DFT results

Compound & Symmetry & System & Method & Remark & Top optical phonon [cm-1] \\
\hline
BaMg$_2$Si$_2$O$_7$ & No. 15 & - & PET-MAD-S 1.6 (machine-learned potential) & without LO-TO splitting & 1022 \\
BaSbSe$_2$F & No. 14 & - & SevenNet-l3i5+D3(BJ) (machine-learned potential) & without LO-TO splitting & 283 \\
Cs$_2$NaP & No. 194 & - & DFT (PBEsol) & without LO-TO splitting & 181 \\
Co$_3$Mo$_2$Al & No. 123 & - & hybrid DFT (HSE06) & without LO-TO splitting & 388 \\
Pb$_7$Se$_6$Te & No. 12 & - & PET-OMat-S (machine-learned potential) & without LO-TO splitting & 135 \\
MoAu8 & I4/mmm & - & SevenNet-0 (machine-learned potential) & without LO-TO splitting & 116 \\
YInF$_6$ & No. 148 & - & DFT (PBEsol) & without LO-TO splitting & 606 \\
BaCu2S2 & I4/mmm & +5.4% shear strain between [001] and [100] & MACE-MPA-0 (machine-learned potential) & without LO-TO splitting & 258 \\
Ba$_2$CuO$_2$F$_2$ & No. 139 & - & SevenNet-l3i5 (machine-learned potential) & without LO-TO splitting & 469 \\
CsNa$_2$P & No. 166 & - & PET-OMat-S (machine-learned potential) & without LO-TO splitting & 211 \\
YIn$_2$AlSb$_4$ & No. 139 & - & PET-MAD-S 1.6 (machine-learned potential) & without LO-TO splitting & 246 \\
CuPdN2 & I-42d & - & PET-OMat-S (machine-learned potential) & without LO-TO splitting & 454 \\
C$_8$H$_8$Br$_4$ & No. 14 & at 1.5 GPa & HSE06+D3(BJ) & without LO-TO splitting & 3162 \\
CdSnS & No. 11 & - & DFT (PBEsol) & without LO-TO splitting & 243 \\
TaZr$_4$W$_5$ & No. 123 & - & DFT (PBEsol) & without LO-TO splitting & 211 \\
UReB3 & P63/mmc & - & LDA+SOC & without LO-TO splitting & 978 \\